DFT results

Task: estimate the MS0 result for C₄H₁₂Br₄CuN₂ (C2/c, No. 15).
Answer: calculated VBM–CBM gap 1.3 eV

Q: What does HSE12s give for orthorhombic CrB (strained +3% in shear between [001] and [010])?
A: The calculated VBM–CBM gap is 0.0 eV.
Experimentally, unstrained CrB (orthorhombic, Bf type, Cmcm) has a band gap of 0 eV (metallic, no gap).

Task: estimate the HSE06@PBE result for a 2D sheet of InGa₂TeSe₂ (ε_yy = +3%, other strain components zero, y in-plane and ⊥ shortest lattice vector).
Answer: calculated VBM–CBM gap 1.7 eV

Task: estimate the HISS result for rutile SnO₂ (under uniaxial strain of +1.6% in the [110] direction).
Answer: calculated VBM–CBM gap 4.3 eV
In experiments on unstrained SnO2 (rutile, P42/mnm), the band gap is 3.5 eV.

Q: What does r2SCAN+rVV10 give for HfPtS4 (P-3m1)?
A: The calculated VBM–CBM gap is 0.7 eV.

Task: estimate the DSH result for SbAlO₃ (Cm, No. 8).
Answer: calculated VBM–CBM gap 4.3 eV

Task: estimate the rVV10 result for C₁₀H₈I₂N₂Ni (C2/c, No. 15).
Answer: calculated VBM–CBM gap 1.1 eV

Task: estimate the HSE06 result for LuOs2Ge2 (I4/mmm).
Answer: calculated VBM–CBM gap 0.0 eV

Q: What does rev-vdW-DF2 give for C₂₀H₁₆Br₂ (P-1, No. 2) (at 3 GPa)?
A: The calculated VBM–CBM gap is 3.0 eV.

Task: estimate the LDA result for C6Cl4O2 (P21/c) (+4.5% biaxial strain in the (001) plane).
Answer: calculated VBM–CBM gap 1.5 eV

Task: estimate the HSE06 result for Ca₂Co₂N₃ (C2/m, No. 12) (at 20 GPa).
Answer: calculated VBM–CBM gap 0.0 eV

Q: What does r²SCAN give for TiCu₆Al₅ (Cmmm, No. 65)?
A: The calculated VBM–CBM gap is 0.0 eV.